Calculated properties

When YMgCu$_{10}$ (No. 160) is calculated with r²SCAN, the net magnetic moment is 0.0 μB/atom.
When the (110) surface of Ca$_2$Sb$_2$O$_7$ (No. 74) is calculated with band alignment (HSE06, as a correction to r2SCAN), the barrier for electrons from GaN by HSE06 is -0.94 eV, the barrier for holes from GaN by HSE06 is 1.60 eV and the limiting barrier from GaN by HSE06 at the most stable face is -0.94 eV.
When Na$_2$Ca$_3$Al$_2$F$_{14}$ (No. 199) is calculated with r2SCAN+rVV10, the mean linear thermal expansion at 300 K in the full quasi-harmonic approximation by r2SCAN is 20.0 10⁻⁶/K and the share of the positive part of the expansion at 300 K that modes with a negative Grüneisen parameter cancel, by r2SCAN is 0.00 %.
We ran PBEsol on the (110) surface of Sn$_7$WO$_{16}$ (No. 71) and found that its surface energy is 1.0 J/m2.